BAs:Zn (F-43m, [Zn] = 1.1×10²¹ cm⁻³, 3.12% of the B sublattice) (periodic dopants in charge state q = 0, undoped lattice parameters from r2SCAN, w/o SOC) was studied in TASK on r2SCAN geometries (remark: not checked against measurements), where its free-hole count per dopant equals 1. Within ωB97M-V//ωB97X-D3(BJ), the gas-phase abstraction SiH2I2 + O → SiHI2 + OH is found to have a ΔrH(298 K) of -63.0 kJ mol⁻¹, a Gibbs free energy of the products relative to the reactants at 100 °C and 1 bar of -74.9 kJ mol⁻¹, a Gibbs free energy of the products relative to the reactants at 200 °C and 1 bar of -78.1 kJ mol⁻¹, a Gibbs free energy of the products relative to the reactants at 300 °C and 1 bar of -81.2 kJ mol⁻¹ and a Gibbs free energy of the products relative to the reactants at 400 °C and 1 bar of -84.3 kJ mol⁻¹. Within DFT-HSE06, N on O's site in anatase TiO2 (I41/amd) (net spin 1 μB at charge +4 and 2 μB at charge +3, in a metastable form at charge +4) (remark: it has rearranged away from the named sites; one charge is never the lowest (negative U); such values missed their lab check) is found to have a lattice relaxation energy in charge state +4, starting from the relaxed structure of charge state +3 of 2.35 eV. the gas-phase protolysis Pt(CH3)2CpCl + HCl → Pt(CH3)CpCl2 + CH4 was studied in transition-state theory with Eckart tunneling on ωB97M-V//ωB97X-D3(BJ) (remark: this method missed its lab check on rates), where its log10 of the ratio of reaction rate to collision rate at 100 °C in the high-pressure limit equals -23.1, its log10 of the ratio of reaction rate to collision rate at 200 °C in the high-pressure limit equals -19.1, its log10 of the ratio of reaction rate to collision rate at 300 °C in the high-pressure limit equals -16.4 and its log10 of the ratio of reaction rate to collision rate at 400 °C in the high-pressure limit equals -14.6. The V_N defect in disilicon dinitride oxide (No. 36) (charge +3, atom: Si with 2 O at 1.59 to 1.93 Å, 2 N at 1.68 to 1.70 Å and 1 Si at 2.45 Å, 2.7 Å from the defect) was studied in PBEsol ΔSCF on r2SCAN geometries (remark: such values missed their lab check; metastable, as the same atoms form a lower defect; a lower, rearranged state exists; the frozen core may make Si's shifts 10 to 20% too large), where its Si 2p XPS chemical shift relative to the defect-free host equals 2.48 eV. B on Mg's site next to B on Mg's site in MgO (Fm-3m) (charge +2, Ci symmetry, local vibrational mode: the 4th highest of 8, shared by the defect's B and B) was studied in DFT-r2SCAN (remark: its lab check passed, but had no case like this), where its harmonic wavenumber ν̃ equals 1109 cm⁻¹ and its harmonic LVM frequency with the defect's B pair as ¹⁰B–¹⁰B instead of ¹¹B–¹¹B equals 1149 cm⁻¹. CH2CNH adsorbed on Co/Si-terminated CoSi2(110) was studied in rev-vdW-DF2, where its d(C_ads–Co_surf), shortest equals 2.19 Å, its d(C_ads–Si_surf), shortest equals 1.87 Å, its d(N_ads–Si_surf), shortest equals 1.83 Å, its longest intra-adsorbate C-H bond length equals 1.10 Å, its intra-adsorbate C–C bond length equals 1.41 Å and its C–N bond length in the adsorbate equals 1.35 Å. Within r2SCAN+rVV10//rev-vdW-DF2, NH2NH on C2H5-precovered Ru(0001) (5.9 C2H5/nm²) (supercell area of 1.02 nm²) (remark: the same calculation in rev-vdW-DF2 missed its lab check on clean surfaces) is found to have an E_form using NH3 gas and H2 gas as references of 1.12 eV and a change in adsorbate binding energy from the clean surface (positive = weakened, negative = strengthened) of 1.07 eV.